Computed values

| compound | symmetry | theory | D$_{calc}$ [g/cm3] | average nearest-neighbor distance ⟨d$_{NN}$⟩ [Å] | cell parameter a [Å] | unit-cell parameter b [Å] | cell length c [Å] | mean bond length between the Hf site and its 5 nearest neighbours [Å] |
|---|---|---|---|---|---|---|---|---|
| Hf$_2$ScKO$_6$ | Pmm2 | r²SCAN | 6.372 | 2.063 | 3.594 | 7.858 | 4.956 | 2.005 |